At the r2SCAN level, orthorhombic SrAuSn (Pnma, orthorhombic) shows a theoretical band gap of 0.00 eV. At the HSE06 level, orthorhombic RbLaHgTe3 (Cmcm, orthorhombic) shows a theoretical band gap of 1.75 eV. At the r2SCAN level, CeRhAsN (P4/nmm) shows a reflectance (450 nm) of 38 %, a reflectance (550 nm) of 47 %, a reflectance (633 nm) of 47 % and a reflectance (650 nm) of 46 %. At the r2SCAN level, Sc2HfN3 (P-3m1) shows an interband ε2 (3 eV) of 2.4 and an interband ε2 (5 eV) of 5.8.